Simulation summary

Formula & Space group & System & Method & Remark & Result \\
\hline
Dy$_{15}$H$_{4}$O$_{15}$F$_{11}$ & Cm & Ca incorporated on the Dy sublattice & derived from HSE06, and from the study of a defect (r²SCAN, against HSE06's band edges) & 4f levels left out & distance of the dopant's acceptor level from the nearer band edge 2.44 eV \\
ZrSc$_{5}$C$_{4}$ (201) surface & C2/m & - & r²SCAN & - & surface energy 1.6 J/m² \\
Al$_{6}$Rb$_{7}$Si$_{6}$ & Fmmm & - & PBEsol & - & bulk modulus 6 GPa \\
InKF$_{3}$ & P2$_{1}$/c & - & HSE06 & - & calculated band gap 4.2 eV \\
AlZnAgBaTe$_{4}$ (301) surface & I$\bar{4}$ & - & r²SCAN+rVV10 & perhaps lowered by a distortion & surface energy 0.5 J/m² \\
Al$_{8}$Ni$_{7}$Sr & P6$_{3}$/mmc & - & r²SCAN & - & net moment 0.0 μB per atom \\
NaFe7Co16Sn7P & F-43m & - & r²SCAN & - & density 8.83 g/cm³; energy above competing phases 111 meV/atom; cohesive energy 4.28 eV/atom; states at Fermi level 0.14 per eV per atom \\
Al$_{3}$AsP$_{2}$ & Cmc2$_{1}$ & - & r²SCAN+rVV10 & - & energy of formation -0.7 eV per atom \\
Hg$_{5}$Nb$_{4}$HfN$_{4}$ & P$\bar{3}$m1 & - & a learned potential, on a structure that the potential relaxed and DFT didn't & - & volume by a learned potential, on a structure that it relaxed and DFT didn't 15.29 Å³ per atom; formation energy by a learned potential, on a structure that it relaxed and DFT didn't -0.731 eV per atom; energy above rivals by a learned potential, on a structure that it relaxed and DFT didn't 125 meV per atom \\
TlInCl2 & P213 & (100) surface & r²SCAN+rVV10 & - & surface energy 0.3 J/m² \\
CuLaSrSe$_{3}$ & Pnma & - & r²SCAN & - & net moment 0.0 μB per atom \\
H-lanthanum borate & P2$_{1}$/m & - & r²SCAN & - & calculated band gap 4.7 eV \\
Ba$_{2}$TlSbO$_{6}$ & C2/m & - & HSE06 & - & calculated least direct gap 1.49 eV \\
MgS$_{2}$ & Pa$\bar{3}$ & - & HSE06 & - & volume 19 Å³ per atom \\
Ga$_{2}$CuMg (111) surface & P4/mmm & - & r²SCAN & - & surface energy 0.7 J/m² \\
Th$_{2}$NiN$_{3}$ & Immm & - & r²SCAN & - & bulk modulus 197 GPa \\
GaAsO$_{4}$ (gallium arsenate) & P2/c & (101) slab & r²SCAN+rVV10 & - & semilocal ionisation energy 8.53 eV; semilocal electron affinity 4.54 eV \\
IrSnBr$_{5}$ & C2/m & - & r²SCAN & - & energy of formation -0.5 eV per atom \\
GaAlAs2O8 & P-1 & - & HSE06 & - & calculated band gap 4.2 eV \\
Rb2BeSiTe2Se2 & Cc & - & r²SCAN+rVV10 & - & net moment 0.0 μB per atom \\
Th$_{2}$P$_{2}$Te & Pnma & - & r²SCAN & - & net moment 0.0 μB per atom \\
NH4RbCd2F6 & Pmn21 & - & r²SCAN+rVV10 & - & bulk modulus 67 GPa \\
Pt$_{5}$Na$_{4}$H$_{2}$ & P4/mnc & - & r²SCAN+rVV10 & - & net moment 0.0 μB per atom \\
Mg$_{3}$CaTe$_{4}$ & R$\bar{3}$m & - & r²SCAN+rVV10 & - & energy of formation -1.2 eV per atom \\